DFT results

crystal & space group & case & method & theoretical minimum direct band gap [eV] \\
\hline
CdGeO6Zn3 & R3m & same cell size and shape as CdZn3SnO6 & evGW0@r2SCAN & 1.140 \\